Calculated properties

r2SCAN+rVV10 run on AgEuFr₂Br₆ (space group Fm3̄m, No. 225) finished: ⟨q_Bader⟩(Fr) = 0.87 e, ⟨q_Bader⟩(Ag) = 0.62 e, ⟨q_Bader⟩(Eu) = 1.78 e, ⟨q_Bader⟩(Br) = -0.69 e
DFT-r2SCAN run on PtPd₂Cr (space group P4/mmm, No. 123) finished: worst-axis resistivity scaling figure of merit ρ0 × λ = 7.77 ×10⁻¹⁶ Ω m²
r2SCAN+rVV10 run on Fr4BiSbCl12 (space group P4/mmm) finished: shortest Sb–Cl distance = 2.39 Å, shortest Bi–Cl distance = 2.71 Å, shortest Fr–Cl distance = 3.58 Å
DFT-r2SCAN run on Bi₇Ag₃S₁₂ (space group C2/m, No. 12) finished: valence-band separation Ev1 − Ev2 = 0.26 eV
r2SCAN+U run on AcCo₃Tl₂F₁₂ (space group R3̄, No. 148) finished: magnitude of the Co spin magnetic moment with spin-orbit coupling = 2.82 μB, total spin moment (SOC included) = 9.99 μB per formula unit
DFT-r2SCAN run on Zr₂Sc₃N₄ (space group R3̄m, No. 166) finished: interband ε2 at 0.5 eV = 67, interband ε2 at 0.75 eV = 27, interband ε2 at 1 eV = 14, interband ε2 at 1.25 eV = 21, interband ε2 at 1.5 eV = 21, interband ε2 at 2 eV = 12
DFT-r2SCAN run on MnAgTeO₆ (space group P3̄1c, No. 163) finished: mean atoms-in-molecules (AIM) basin volume for Ag = 15.2 Å^3, mean atoms-in-molecules (AIM) basin volume for Mn = 6.6 Å^3, mean atoms-in-molecules (AIM) basin volume for Te = 8.7 Å^3, mean atoms-in-molecules (AIM) basin volume for O = 12.5 Å^3
r2SCAN+U run on NaMn₆P₇O₂₄ (space group P2₁/m, No. 11) finished: calculated minimum direct energy gap = 4.21 eV
r2SCAN+rVV10 run on C₁₄H₁₄CoO₇ (space group C2/c, No. 15) finished: electron density-of-states effective mass = 10 m_e, CB effective density of states at 300 K = 8.3e+20 per cm³, energy of the next same-spin conduction band above the lowest conduction band = 0.01 eV, hole effective mass mh* = 9.6 m_e, valence-band density-of-states effective mass = 5.0 m_e, effective DOS Nv (T = 300 K) = 2.8e+20 per cm³
DFT-r2SCAN run on AlNi₂Sc₃ (space group P4/mmm, No. 123) finished: worst-axis resistivity scaling figure of merit ρ0 × λ = 12.5 ×10⁻¹⁶ Ω m²
DFT-r2SCAN run on AgZn2BO4 (space group I-42m) finished: Vzz at the Ag nucleus = 10.8 ×10²¹ V/m², EFG asymmetry parameter η at the Ag site = 0.00, Vzz at the Zn nucleus = 4.45 ×10²¹ V/m², EFG asymmetry parameter η at the Zn site = 0.00, magnitude of the Zn quadrupole coupling constant = 13.1 MHz, highest NQR transition frequency for Zn = 3.94 MHz
DFT-r2SCAN run on LaPt3In2 (space group Pnma) finished: shortest Pt–In distance = 2.71 Å, shortest La–Pt distance = 3.01 Å